We ran one-shot HSE06 on r2SCAN+rVV10 orbitals and geometries on a T-phase (P42/nmc) Hf<sub>0.5</sub>Zr<sub>0.5</sub>O<sub>2</sub> (100) film with 8 layers of metal ions and vacuum on both sides (indexing cell: 3.6 × 3.6 × 5.2 Å, cation order: alternating Hf/Zr planes, HF coverage: 3 per 37 Å² cell on each face) (remark: not checked against measurements; it may have no barrier to the lower form; sensitive to the arrangement of H; only metastable; the k-mesh can miss a band edge) and found that its surface ionization potential on the side where the vacuum level lies higher is 8.51 eV, its E<sub>vac</sub> − E<sub>VBM</sub> at the surface with the lower E<sub>vac</sub> is 8.00 eV, its electron affinity referenced to the higher of the slab's two vacuum levels is 2.89 eV, its EA (lower-vacuum-level face) is 2.38 eV and its theoretical energy band gap (counting any surface states) is 5.6 eV.